{"compound": "cubic Al(100)/orthorhombic Zr₃AlN(001) stack", "method": "r2SCAN+rVV10", "work of separation [J/m²]": 2.80, "shortest distance across [Å]": 2.65, "contact potential [eV]": 0.451}